Computed values

We ran rev-vdW-DF2//r²SCAN+rVV10 on (cyclopentadienyl)tris(dimethylamido)hafnium adsorbed on a full inhibitor layer of butanoic acid (bound by nPrCOOH → C4H7O2* + ½ H2; 6.1 per nm²) on bare Cu(111) (1.48 nm² cell) (remark: not checked against measurements) and found that its molecular adsorption energy (negative if bound) is -0.48 eV.

When HfI4 adsorbed on a full inhibitor layer of butanethiol (bound by BuSH → C4H9S* + ½ H2; 6.1 per nm²) on clean W(110) surface (1.48 nm² surface unit cell) is calculated with r²SCAN+rVV10 (remark: not checked against measurements), the molecular adsorption energy (negative if bound) is -0.44 eV.

When H2 adsorbed on amorphous SiO2 with 4.1 OH per nm², carrying the product of O-H* + Mo(MeCp)(CO)2(NO) → O-Mo(CO)2(NO)* + MeCpH (1.45 nm² surface unit cell) is calculated with rev-vdW-DF2//r²SCAN+rVV10 (remark: not checked against measurements; one patch of a glass that a learned potential made; the slab has a lower form), the molecular adsorption energy (negative if bound) is -0.26 eV.

When bis(acetylacetonato)dicarbonylruthenium adsorbed on a full inhibitor layer of butanethiol (bound by BuSH → C4H9S* + ½ H2; 5.7 per nm²), less one molecule per cell, on clean Ru(0001) surface (1.57 nm² surface unit cell) is calculated with rev-vdW-DF2//r²SCAN+rVV10 (remark: not checked against measurements), the molecular adsorption energy (negative if bound) is -0.67 eV.

When HfCl4 adsorbed on a full inhibitor layer of 3-hexyne (bound by hexyne + H* → C6H11*; 3.1 per nm²), less one molecule per cell, on O-terminated TiN(111) with 1 ML O on the sites of the next N layer and H on 1/3 of the O atoms (1.62 nm² surface unit cell) is calculated with optB88-vdW//r²SCAN+rVV10 (remark: not checked against measurements), the molecular adsorption energy (negative if bound) is -0.69 eV.

We ran HSE06-D3(BJ)//r²SCAN+rVV10 on tetrakis(dimethylamido)hafnium adsorbed on a full inhibitor layer of HCOOH (bound by HCOOH + OH* → CHO2* + H2O; 6.7 per nm²) on amorphous HfO₂ film surface with an areal OH density of 6.7/nm² (1.19 nm² surface unit cell) (remark: not checked against measurements; one patch of a glass that a learned potential made) and found that its molecular adsorption energy (negative if bound) is -1.24 eV.

When tricarbonyl(trimethylenemethane)ruthenium adsorbed on Mo(110) with a (2×1) array of threefold-coordinated O adatoms at a coverage of 0.5 ML (1.12 nm² surface unit cell) is calculated with r²SCAN+rVV10 (remark: not checked against measurements; a lower, reacted state exists), the molecular adsorption energy (negative if bound) is -1.01 eV.